1. Pb4GeTe5 [I4], (110) surface, 14.2 Å film: PBEsol electron affinity 3.51 eV
2. NiAuSn4 [P21/c], (001) surface, 6.6 Å film: PBEsol density of states within about 0.2 eV of the Fermi level 0.468 states/eV per atom
3. Hg2SiS4 [No. 121]: PET-OMat-S (machine-learned potential) bulk modulus 31 GPa
4. Ga3BNAs3 [No. 1]: BEEF-vdW density of states within about 0.4 eV of the Fermi level 0.099 states/eV per atom
5. InIrO4 [No. 13]: PBEsol density of states within about 0.4 eV of the Fermi level 0.711 states/eV per atom
6. GaCsSe2 [No. 5], neutral cesium monovacancy (V_Cs), supercell size: 32 atoms: r2SCAN+rVV10 net spin moment of the cell 1 μB, largest spin moment on one atom 0.093 μB
7. AlHf8 [No. 139]: PBEsol bulk modulus 112 GPa
8. trigonal Ge2Bi2Te5, neutral tellurium monovacancy (V_Te) (next to 3 Ge), 36-site supercell, all Δμ = 0 relative to the elemental phases: LDA (remark: doubtful: it includes the strain energy of another functional's geometry) defect formation energy 2.02 eV
9. Rh2Ru4NbTa [No. 25], neutral niobium monovacancy (V_Nb), supercell size: 32 atoms: MS-B86bl density of states within about 0.4 eV of the Fermi level 1.025 states/eV per atom
10. Ti4Cu3Al [P4mm], Hf substituting for Ti (site 2 of 4), 1 in 16: mBEEF density of states within about 0.4 eV of the Fermi level 0.520 states/eV per atom
11. RbKNaSb [F-43m], Bi substituting for Sb, 1 in 8: r2SCAN lattice constant a 8.218 Å, mean distance from the doped site to its 8 nearest neighbours 3.581 Å, change in volume per atom 0.679 %
12. Zn5Hg2MgS8 [No. 156], substitutional antimony impurity at the zinc site (Sb_Zn) (site 4 of 5), substitution level 1/15: TM net spin moment of the cell 0.980 μB, largest spin moment on one atom 0.259 μB
13. Bi4Mg2CaBa [No. 74]: PBEsol volume 31.3 Å³ per atom
14. Ga3Al5P2As6 [R3m], neutral Ga vacancy (site 1 of 3), 48-atom cell: HSE06 (remark: doubtful: a missing or small moment may come from starting with too little spin, or none) computed widest gap near the Fermi level 0.710 eV, computed gap between filled and empty levels 0.000 eV
15. Zr2Pd9Al [P4/mmm], neutral Al-on-Pd antisite (site 3 of 4), 24-atom cell, from the pure elements: r2SCAN defect formation energy 1.06 eV
16. A15 IrV3 [No. 223], substitutional tungsten impurity at the iridium site (W_Ir), substitution level 1/8: HSE06 density of states within about 0.4 eV of the Fermi level 0.456 states/eV per atom
17. SnGeSe4 [P2/m], sheet, 2 layers: LDA electron affinity 5.73 eV
18. ZrPd4Zn5 [P4/mmm], (110) surface, 6.5 Å film: PBEsol surface energy 1.46 J/m²
19. IrCo, (010) film, about 8 Å thick ({0001} on the underlying hexagonal axes), with Ru for the outermost Co: HSE06 (remark: doubtful) net moment 0.58 μB per atom
20. AgYCa2Se4 [No. 10]: PBEsol mean electron mass 0.41 electron masses
21. BiCa2F [No. 14]: vdW-DF3-opt1 hole mass (harmonic mean over directions) 0.250 m_e
22. α-PtTi, (110) surface, 8.2 Å thick film: HSE06 density of states within about 0.2 eV of the Fermi level 0.446 states/eV per atom
23. Ca2Ag7Al3 [P2/m], neutral Ag-on-Al antisite (next to 7 Ag and 1 Al), 24-atom cell, from the pure elements: r2SCAN defect formation energy 0.45 eV
24. Zn8N4HF3 [No. 21]: PBEsol (remark: doubtful: it relaxed to a cell whose proportions differ from the given one's by over 8%) energy of mixing from Zn2NF and Zn2NH in the I41/amd structure -6.085 meV/atom